DFT results

With DFT-PBEsol, we obtain for Al2C2La3Mn3 (No. 115) a magnetic moment of 0.70 μB per atom.

Calculations on Ca2F6Mg2O (No. 59) (+2% (001) biaxial strain, out-of-plane dimension fixed) with MACE-MPA-0 (machine-learned potential) yield an energy relative to the unstrained cell of 5.070 meV/atom and a mean in-plane stress, positive in tension of 2.949 GPa.

With DFT-r2SCAN, we obtain for ordered Hf0.5Zr0.5GeO4 (No. 21) (with the lattice vectors of HfZrTi2O8) (remark: doubtful) a hole mass (harmonic mean over directions) of 4.453 m_e.

Calculations on TiPdSi2 (Pmc21) (-3.6% uniaxial strain along [001]) with DFT-PBEsol yield a longest distance from Ti to its first shell of neighbours of 2.778 Å and a mean transverse strain of 1.226 %.

With PBE+D3(BJ), we obtain for SrZrC2I2 (Cm) a shortest distance from Zr to its first shell of neighbours of 2.190 Å and a longest distance from Zr to its first shell of neighbours of 2.624 Å.

With GW (G0W0 from PBE), we obtain for ZrSnS3Se (P3m1) a calculated smallest direct gap of 1.979 eV.

With DFT-PBEsol, we obtain for WO3 (Pm-3m) (+1.6% uniaxial strain along [001], other dimensions held) (remark: without LO-TO splitting) a highest zone-center phonon of 572 cm⁻¹.

As measured, unstrained CrO4V (CrO4V type, Cmcm) has an ordered moment of 2.1 μB (for Cr, neutron diffraction). With DFT-PBE, we obtain for CrO4V (No. 113) ((100)-plane biaxial strain: -2.4%) a density of states within about 0.4 eV of the Fermi level of 0.375 states/eV per atom, a spin polarisation near the Fermi level of 66.37 %, a largest spin moment on one atom of 2.279 μB, an energy relative to the unstrained cell of 9.696 meV/atom and a mean in-plane stress, positive in tension of -6.517 GPa.

With MACE-MPA-0 (machine-learned potential), we obtain for ordered PbS0.25Se0.25Te0.5 (No. 12) a shear modulus (Hill average) of 21.50 GPa and a Young's modulus (Hill average) of 55.01 GPa.

With revPBE, we obtain for ordered Ge0.5Si0.5O2 (No. 44) (under 7.5 GPa) a calculated band gap of 4.49 eV.

Calculations on Sn4S5Se3 (Cm) (-1% biaxial strain in the (001) plane) with DFT-PBEsol yield a volume of 24.0 Å³ per atom.

Calculations on NiO (No. 131) (+2% [100] uniaxial strain) with DFT-r2SCAN yield an energy relative to the unstrained cell of 3.212 meV/atom and a uniaxial stress, positive in tension of 5.251 GPa.